DFT-r2SCAN run on KTbS2 in R-3m, No. 166 finished: G = 31 GPa, modulus of elasticity in tension = 76 GPa
r2SCAN+rVV10 run on Ti3Al2N2 in R-3m, No. 166 finished: G = 94 GPa, modulus of elasticity in tension = 237 GPa